Compound	Space group	System	Method	Remark	Result
ZrO<sub>2</sub>:Ce (Pca2₁, Ce on 12.5% of cation sites)	-	(111) layer biaxially strained by -2%, one Zr<sub>28</sub>Ce<sub>4</sub>O<sub>64</sub> quasirandom cell, no configurational averaging	GGA-PBEsol	not checked against measurements	mean static relative permittivity at constant strain 29.5; film k value (static, out-of-plane, fixed strain) 30.1; mean optical dielectric constant 5.82; low-frequency dielectric constant along [100], the long axis, at constant strain 23.8; static dielectric constant along b at fixed strain 29.7; clamped static relative permittivity along the polar axis c 35.1
gas-phase reaction GeMe3(NH2) → GeMe3 + NH2	-	-	a collision-limit estimate on PBE0-D3(BJ)	not checked against measurements	upper-bound log10 k(p→∞) at 200 °C, with k in s⁻¹ -21.5; upper-bound log10 k(p→∞) at 300 °C, with k in s⁻¹ -14.7; upper-bound log10 k(p→∞) at 400 °C, with k in s⁻¹ -9.9
diamond cubic Si	-	Ru interstitial, charge 0, spin 1, about Td symmetry, nucleus: Si with 4 Si at 2.33 to 2.35 Å, 4.79 Å from the atom with the most spin, mean of 4 alike	r2SCAN on HSE06 geometries	-	net spin within the atom's Voronoi cell 0.002 electrons
amorphous Hf<sub>0.5</sub>Zr<sub>0.5</sub>O<sub>2</sub>/amorphous SiO<sub>2</sub> heterostructure	-	interface ID: 1	TASK	one small model of the interface; the same calculation in HSE06 missed its lab check	valence band discontinuity, E<sub>v</sub> of amorphous Hf<sub>0.5</sub>Zr<sub>0.5</sub>O<sub>2</sub> minus E<sub>v</sub> of amorphous SiO<sub>2</sub> 0.78 eV; ΔE<sub>C</sub> = E<sub>C</sub>(a-SiO<sub>2</sub>) − E<sub>C</sub>(a-Hf<sub>0.5</sub>Zr<sub>0.5</sub>O<sub>2</sub>) 2.72 eV
amorphous In-Ga-O with In:Ga = 3:1	-	H atom (of a hydroxyl; nearest O at 0.977 and 2.23 Å; its O has In at 2.20 Å (which has 6 O), In at 2.27 Å (6 O), In at 2.37 Å (5 O)) at interstitial H (charge +1; as a hydroxyl; nearest metals In at 2.5 Å, In at 2.7 Å, In at 2.7 Å, In at 2.9 Å and In at 3.2 Å)	r²SCAN	such values missed their lab check, which had only other elements; a learned potential made the glass	quadrupolar coupling C_Q(²H) 0.263 MHz; η<sub>Q</sub> 0.05
gaseous RuCp	-	name: (cyclopentadienyl)ruthenium	ωB97M-V//ωB97X-D3(BJ)	-	Ru 4d contribution to the hole orbital after ionisation without geometry relaxation 59 %; C 2p contribution to the hole orbital after ionisation without geometry relaxation 36 %; fraction of the vertically ionized orbital outside the occupied free-atom shells 5 %; RMS radius of the orbital vacated by vertical ionization 1.7 Å
the gas-phase dissociative electron attachment e⁻ + GaH2Me → GaH2 + CH3⁻	-	-	r2SCAN-D4//ωB97X-D3(BJ)	not checked against measurements	minimum energy thermochemically required for the reaction at 0 K 3.11 eV
amorphous 1:3:6 indium-gallium-zinc oxide	-	Zn atom (bonded to 3 O; to 4 O without the defect; 1.55 Å from the defect) at an O vacancy (charge 0; the missing O was bonded to 1 Ga and 3 Zn; nearest metals Zn at 1.5 Å, Zn at 1.6 Å, Zn at 1.9 Å, Ga at 2.6 Å and Zn at 3.1 Å)	HSE06 on r2SCAN geometries	such values missed their lab check; a learned potential made the glass; includes a lasting rearrangement of the glass	⁶⁷Zn NQCC (C_Q) -16.1 MHz
MoO<sub>2</sub>Br<sub>2</sub>* → MoO<sub>2</sub>Br* + Br* on the Si-terminated tetragonal MoSi<sub>2</sub>(112) surface	-	-	RPBE//rev-vdW-DF2	this method puts whole depositions too far uphill; the surface itself rearranges	ΔE<sub>rxn</sub> (species adsorbed separately) -1.37 eV
gas-phase dissociative electron attachment e⁻ + ZnEtI → ZnI⁻ + C2H5	-	-	PBE0-D3(BJ)//ωB97X-D3(BJ)	not checked against measurements	minimum energy thermochemically required for the reaction at 0 K 0.45 eV
clean ZnO(10-10) surface (wurtzite, B4)	-	reaction Hf(NMe2)4 → Hf(NMe2)3* + NMe2* (dissociative adsorption), lateral cell area of 1.34 nm²	rev-vdW-DF2//r2SCAN+rVV10	not checked against measurements	precursor-state adsorption energy before reaction (negative = bound) -3.33 eV; reaction energy relative to the separated reactants -3.29 eV
amorphous 1:1:2 indium-gallium-zinc oxide	-	Zn atom (bonded to 4 O; 3.07 Å from the defect) at an O vacancy holding two H (charge 0; as two H on metals; the missing O was bonded to 2 In and 2 Zn; nearest metals Zn at 2.1 Å, Zn at 2.2 Å, In at 2.2 Å, In at 2.5 Å and Zn at 3.5 Å)	LAK on r2SCAN geometries	such values missed their lab check; a learned potential made the glass	⁶⁷Zn NQCC (C_Q) 26.7 MHz
gaseous Ir(C5Me5)(C2H4)2	-	name: bis(ethylene)(pentamethylcyclopentadienyl)iridium	binary-encounter-Bethe (BEB) theory on Hartree-Fock orbitals with an ωB97M-V threshold	not checked against measurements; Hartree-Fock's electronic state may differ from DFT's	total EI cross section (8 eV) 0.309 Å²; total EI cross section (10 eV) 1.22 Å²; total EI cross section (12 eV) 2.99 Å²; total EI cross section (15 eV) 6.48 Å²; total EI cross section (20 eV) 14.9 Å²; total EI cross section (30 eV) 27.6 Å²
an isolated pair of neutral C and Te atoms	-	lowest electronic state found, relative to the separate atoms	scalar-relativistic ωB97M-V	not checked against measurements	pair potential V(r) at r = 1 Å 60.34 eV; pair potential V(r) at r = 1.1 Å 37.12 eV; pair potential V(r) at r = 1.2 Å 21.33 eV; pair potential V(r) at r = 1.3 Å 10.85 eV; pair potential V(r) at r = 1.4 Å 4.096 eV; pair potential V(r) at r = 1.5 Å -0.097 eV
CuAu-I GaAlAs<sub>2</sub>	-	W dopant on a Ga site, chemically ordered alloy	DD-RSH-CAM	-	emission linewidth at 300 K for hole capture by the 0 charge state 0.20 eV
first Si-N hydrolysis intermediate (silicon nitride cluster model Si(NHSiH<sub>3</sub>)<sub>3</sub>-NH<sub>2</sub>, H<sub>2</sub>SO<sub>4</sub>-assisted, aqueous)	-	3 further explicit waters, etchant at 1 mol/L, its parts already together, associative path; at this point: adduct	ωB97M-V/SMD//B3LYP-D4	-	Wiberg bond order (WBO) of the silicon–nitrogen bond to the leaving group 0.43; net atomic charge of the silicon centre from intrinsic atomic orbitals 1.71 e; IAO charge on the leaving N -0.75 e; Si–O Wiberg index for the newly created bond 0.38
CoAl	Pm-3m	random vacancies on the Co sublattice, 24% of Co sites, equivalent to 11.8 per 100 total lattice sites	GGA-PBEsol	-	minimum Co–Co nearest-neighbor distance 2.68 Å; closest Co···Al contact 2.34 Å; minimum Al–Al nearest-neighbor distance 2.64 Å
one H2O molecule on free-standing monolayer 1H-WSe2 with two Se vacancies, one in each face and as close as they can be	-	dissociated and chemisorbed	r2SCAN+rVV10	one such state, which may not be the lowest	center-of-mass height h<sub>COM</sub> measured from the sheet midplane 0.77 Å; lateral COM distance from the defect centre 0.01 Å; Bader charge of the molecule's atoms together -1.78 e; closest O(molecule)···W(sheet) contact 2.01 Å; closest H(molecule)···W(sheet) contact 1.77 Å; longest O-H distance between the molecule's formerly bonded atoms 2.400 Å
180° (110) wall between ferroelectric domains of Pca21 orthorhombic Hf<sub>0.5</sub>Zr<sub>0.5</sub>O<sub>2</sub>	-	with the tetragonal pattern kept and the polar layers in register, cations ordered in planes that alternate along b	r2SCAN+rVV10	not checked against measurements	calculated E<sub>g</sub> (of a single domain, on the supercell's k-mesh) 4.56 eV; calculated E<sub>g</sub> (with the walls, on the supercell's k-mesh) 4.53 eV; ΔE<sub>VBM</sub> relative to a single domain 0.04 eV; ΔE<sub>CBM</sub> (vs. single domain) 0.00 eV
the gas-phase dissociative electron attachment e⁻ + CHBrI2 → CBrI2⁻ + H	-	-	r2SCAN-D4//ωB97X-D3(BJ)	not checked against measurements	minimum energy thermochemically required for the reaction at 0 K 1.29 eV
t-phase ZrO<sub>2</sub> (P42/nmc) with 3.12% Sr (cation-site basis) and 1.56% compensating O vacancies (O-site basis)	-	Zr<sub>31</sub>SrO<sub>63</sub> SQS supercell, one configuration, matched to the polar phase's (001) plane at -3% biaxial strain, own lowest-energy orientation	LDA	the same calculation in r2SCAN+rVV10 missed its lab check	mean static relative permittivity at constant strain 34.4; static dielectric constant ε<sub>33</sub> along the film normal (fixed strain, 4-fold axis along the normal) 21.5; minimum principal static dielectric constant (clamped, constant strain) 21.4; intermediate principal value of the clamped static dielectric tensor 37.5; largest principal static ε<sub>r</sub> at constant strain 44.4
Mn on the Si sublattice at the (011) twin in C54 TiSi<sub>2</sub>	-	0.88 solutes/nm², a < b < c setting	r2SCAN + Landauer transport	this method missed its lab check on pure metals' clean boundaries; what a magnetic solute adds depends strongly on the functional; the functionals differ on the solute's moment; may not be converged	RA of the spin-up channel alone 2.31 fΩ m²; spin-down resistance-area product 1.98 fΩ m²
amorphous SiO2 with 4.1 OH per nm²	-	reaction O-H* + Hf(MeCp)2Me(OMe) → O-Hf(MeCp)2Me* + MeOH (Hf(MeCp)2Me(OMe) = methoxo(methyl)bis(methylcyclopentadienyl)hafnium) at a full inhibitor layer of trimethoxy(propyl)silane (bound by Si(nPr)(OMe)3 + H* → SiC5H13O2* + CH4O; 2.8 per nm²), less one molecule per cell,, 1.45 nm² cell, gas at 10 Pa	transition-state theory on r2SCAN+rVV10	not checked against measurements; one patch of a glass that a learned potential made; the slab has a lower form; with estimated vibrations	activation energy of the reaction from the adsorbed state, from the local Arrhenius slope at 250 °C 0.78 eV; log10 of the frequency factor for reaction of the adsorbed molecule in s⁻¹ at 250 °C 10.1; log10 of the first-order rate constant for reaction of the adsorbed species, in s⁻¹, at 250 °C 2.6; log10 of the reactive sticking coefficient at 250 °C -8.8
gaseous CH3CH2CHOH	-	-	ωB97M-V//ωB97X-D3(BJ)	not checked against measurements; the ion is at best metastable	adiabatic electron affinity (AEA) -0.13 eV
gas-phase reaction ReI6 → ReI5 + I	-	-	ωB97M-V//PBE0-D3(BJ)	the functionals disagree widely; spin-contaminated; a species has a lower, rearranged form	DH_298 (bond dissociation enthalpy) -4.5 kJ mol⁻¹; Gibbs free energy of reaction at 298 K and 1 bar -41 kJ mol⁻¹; Gibbs free energy of reaction at 500 K and 1 bar -69 kJ mol⁻¹; Gibbs free energy of reaction at 700 K and 1 bar -97 kJ mol⁻¹
Al	Fm-3m	B_i-O_i defect pair, supercell of 108 sites, d(B–O) = 4.42 Å, no host neighbors in common, CN(B–Al) = 6, CN(O–Al) = 4	PBEsol on rescaled r2SCAN geometries	not checked against measurements; takes r2SCAN's k-mesh correction, which is too large for this functional	pair binding energy (positive when binding is favorable) -0.022 eV
one Cl atom on free-standing monolayer h-BN with a divacancy	-	transition-state structure for through-plane transport	rev-vdW-DF2 on r2SCAN+rVV10 geometries	bonds of the sheet break open	magnetic moment from the integrated net spin density 1 μB
the gas-phase reaction W(OiPr)5 → WH(OiPr)4 + Me2CO	-	-	PBE0-D3(BJ)	-	transition-state imaginary wavenumber (magnitude) 136 1/cm; d<sub>TS</sub>(C-H), breaking bond 2.067 Å; d<sub>TS</sub>(W-O), breaking bond 2.255 Å; internuclear distance of the partially formed W-H bond in the activated complex 1.773 Å
clean (010)-oriented NiSi surface (Pnma convention, b shorter than a and c)	-	surface Si atom (bonded to H, 4 Ni and Si; 0.1 Å above the adsorbate-free surface's top heavy atom; one of 2 alike) beside reacted AlH3(NMe3) (split into C3H11AlN (on Ni and Si) and H (on Si)), surface concentration Γ = 0.89 nm⁻²	PBEsol ΔSCF on r2SCAN+rVV10 geometries	its lab check passed, but had no case like this; the thin slab distorts; the surface is metastable, as it has a lower form; other products may be lower	BE(Si 2p3/2) relative to the Fermi edge with single-line experimental calibration 99.60 eV; E<sub>B</sub>(Si 2p3/2) − E<sub>B</sub>(substrate Si 2p3/2) -0.16 eV
PF2 adsorbed on Mo/N-terminated β-Mo2N(001)	-	-	RPBE//rev-vdW-DF2	the same calculation in rev-vdW-DF2 missed its lab check; some starts fell apart, so it may be short-lived	formation energy referenced to gas-phase HF, PH<sub>3</sub> and H<sub>2</sub> -1.54 eV
gas-phase reaction Rh(thd)(CO)2 + H2 → RhH(CO)2 + Hthd	-	thd: 2,2,6,6-tetramethyl-3,5-heptanedionato	PBE0-D3(BJ)	not checked against measurements	molar enthalpy of reaction, Δ_rH_m, at 298 K 137.9 kJ mol⁻¹; entropy of reaction, ΔS<sub>rxn</sub> (T = 298 K, P = 1 bar) 93 J/(mol K)
NaSi6	Cmcm	r2SCAN structure, axes a < b < c	PBEsol + Boltzmann transport with a constant relaxation time	the same calculation in r2SCAN missed its lab check on Hall coefficients for a constant mean free path; so anisotropic that a polycrystal's value can lie far from the mean	295 K ordinary Hall coeff. (low field, B along a, − for electrons, + for holes) -13.7 ×10⁻¹⁰ m³/C; 295 K ordinary Hall coeff. (low field, B along b, − for electrons, + for holes) -3.28 ×10⁻¹⁰ m³/C; ordinary Hall coefficient R<sub>0</sub> in the low-field limit (T = 295 K, H ∥ c, negative for electrons) -1.73 ×10⁻¹⁰ m³/C; orientationally averaged weak-field ordinary Hall coefficient at 295 K -6.24 ×10⁻¹⁰ m³/C